Calculated properties

Cu diffusion along the Σ7(321)[-111] STGB in fcc Rh | DFT-PBEsol (remark: the same calculation in r2SCAN missed its lab check; may depend on the cell's width) | change in diffusion activation energy from bulk to boundary (direction of lowest activation energy) -1.73 eV | ΔQ + E_seg for the direction of lowest activation energy, with ΔQ = Qgb − Q_bulk -1.99 eV
O diffusion along the Σ11 (113)[1-10] symmetric tilt grain boundary in bcc Mo | RPBE (remark: the same calculation in r2SCAN missed its lab check; the path in the bulk is nearly flat, and its top is unsure) | change in diffusion activation energy from bulk to boundary (direction of lowest activation energy) 0.47 eV | ΔQ + E_seg for the direction of lowest activation energy, with ΔQ = Qgb − Q_bulk -1.79 eV
Ta diffusion along the coincidence interface of Mo(001) with TiN(001), matched at 8:9 surface cells, rotated by 45°, TiN strained by -0.7% and -0.7% | DFT-r2SCAN (remark: this method missed its lab check; an idealized interface; may depend on the cell's width) | change in diffusion activation energy from bulk to boundary (direction of lowest activation energy) -1.73 eV | ΔQ + E_seg for the direction of lowest activation energy, with ΔQ = Qgb − Q_bulk -2.08 eV